Simulation summary

formula, system, theory, remark, isotropic ¹⁹⁷Au hyperfine coupling a [MHz], axial ¹⁹⁷Au hyperfine coupling b (A∥ = a + 2b) [MHz]
ZnO, "Au atom occupying a Zn lattice site (AuZn), charge 0, spin 1/2, about Cs symmetry, nucleus: Au with 3 O at 2.04 to 2.25 Å, part of the defect and with the most spin", HSE, "transition-metal guests' couplings missed their lab check; the orbital term is left out, and may be large", 162, -18.6